DFT results

Formula & Space group & Case & Method & Remark & Result \\
\hline
TaNb$_2$WO$_8$ & P$\bar{1}$ & - & MACE-MPA-0 (machine-learned potential) & doubtful: it relaxed to a cell whose proportions differ from the given one's by over 8% & shear modulus (Hill average) 53.82 GPa; Young's modulus (Hill average) 146.7 GPa; highest zone-centre vibration of the computed cell 587.1 cm⁻¹; energy of mixing from Nb3WO8 and Ta3WO8 in the C2/m structure -8.962 meV/atom; Poisson's ratio (Hill average) 0.363; longitudinal speed of sound in a polycrystal 5.760 km/s \\
Hf$_2$ZrC$_3$ & P$\bar{3}$m1 & P$_{C}$ (next to 3 Hf and 3 Zr), 1 in every 12 substituted & r2SCAN & - & lattice constant a 3.332 Å; lattice constant c 8.167 Å; mean distance from the doped site to its 6 nearest neighbours 2.466 Å; change in volume per atom 3.412 % \\
hexagonal sodium bismuthide & P6$_3$/mmc & (0001) facet, film thickness 8.4 Å & HSE06 & - & work function 4.08 eV \\
Heusler ZrCu2Al & Fm-3m & - & LDA & - & calculated band gap 0.00 eV \\
ZnS (zinc sulphide) & I$\bar{4}$m2 & V$_{Zn}$ (q = 0), -1.2% biaxial (001) strain, 32-atom supercell, S-rich conditions & SevenNet-l3i5 (machine-learned potential) & - & formation energy 2.06 eV \\
Ge2TeSe & R3m & I substituting for Te (site 2 of 2), 1 in 8 & r2SCAN & doubtful: it includes the strain energy of another functional's geometry & substitution energy 0.76 eV \\
Hf2Sn2Se3S5 & Cm & - & vdW-DF-cx & doubtful: it includes the strain energy of another functional's geometry & energy of mixing from HfSnS4 and HfSnSe4 in the P3m1 structure -6.015 meV/atom \\
CdSnPSb & R3m & Se$_{P}$, 1 in every 7 substituted & r2SCAN & doubtful: it includes the strain energy of another functional's geometry & substitution energy -0.86 eV \\
Cd2Be2S3Te & P3m1 & (11-20) surface, 9.8 Å film & PBE & - & electron affinity 3.75 eV \\
MgSb2O6 & P42/mnm & (100) surface, 7.1 Å film & MS2 & doubtful: it includes the strain energy of another functional's geometry & surface energy 1.42 J/m2 \\
CaSn3Se4 & Pm-3m & - & MACE-MPA-0+D3(BJ) (machine-learned potential) & - & bulk modulus 54 GPa \\
TaTiSi$_4$ & F222 & (110) facet, film thickness 8.3 Å & PBE & - & density of states within about 0.2 eV of the Fermi level 0.537 states/eV per atom \\
MgZnO$_2$ & R3m & Mn$_{Zn}$, 1 in every 7 substituted & r2SCAN & - & net spin moment of the cell 5 μB; largest spin moment on one atom 4.414 μB \\
Ba$_6$Sr$_6$Pb$_4$SO$_3$ & Fmm2 & - & PBE & - & volume 33.6 Å³/atom \\
SrPd$_2$P$_2$ & I4/mmm & (100) facet, film thickness 8.4 Å & PBEsol & doubtful & density of states within about 0.2 eV of the Fermi level 0.410 states/eV per atom \\
GeSi$_3$C$_4$ & Cm & (010) facet, film thickness 4.3 Å & PBE & - & mean distance to the nearest neighbour 1.717 Å; distance between the film's outermost nuclei 5.036 Å; shortest distance between two atoms 1.309 Å \\